First-principles data

PBEsol gives a two-dimensional crystal of BiSbTa₂O₄S₄ a mean electron effective mass of 0.51 electron masses.